Computed values

Pd6GaAs (P4/mmm) | r2SCAN meta-GGA | optical absorption per unit volume of a small spherical particle in water between 400 and 700 nm: 10 μm²/μm³ | optical absorption per unit volume of a small spherical particle in water between 700 and 1350 nm: 2.7 μm²/μm³
cubic ScZrFeIr (F-43m) | r2SCAN meta-GGA | imaginary dielectric function ε2 (interband only) at 3 eV: 19 | imaginary dielectric function ε2 (interband only) at 5 eV: 13